Computed values

With PBEsol, we obtain for Hg6ZnCdTe8 (P1) a mixing energy relative to Hg3ZnTe4 and Hg3CdTe4 in the Pc structure of 0.469 meV atom⁻¹.